## hydroxylated alpha-phase Al2O3 (0001) with 15.3 × 10¹⁴ bridging OH groups per cm², F atom (bonded to Sn; one of 2 alike) of intact adsorbed SnF4, coverage 0.73 per nm²
r2SCAN ΔSCF on r2SCAN+rVV10 geometries results
remark: not checked against measurements; at best metastable, as a reacted form is lower; a bond of the surface opens
core-level F 1s binding-energy shift (relative to F bonded to Sn in gaseous SnF4): -4.73 eV
initial-state part of the F 1s shift (relative to F bonded to Sn in gaseous SnF4): -3.83 eV
final-state (screening) part of the F 1s shift (relative to F bonded to Sn in gaseous SnF4): -0.90 eV